HfO6Sr2Ti (C2/m) by DFT (PBE) => heat of formation -3.27 eV atom⁻¹
C2Hf3N4Nb3 (Cm) by revTPSS (remark: doubtful: it includes the strain energy of another functional's geometry) => energy difference ΔE with respect to the C2/m arrangement having 50% dissimilar-atom pairs -2.931 meV/atom
CaGa2 (I41/amd) by DFT (PBEsol) => V/N 22.0 Å3/atom
O4TiV (I-4m2) by PET-OMat-S (machine-learned potential) => wavenumber of the lowest-lying optical phonon at the Brillouin zone centre (negative if imaginary) 90.00 cm⁻¹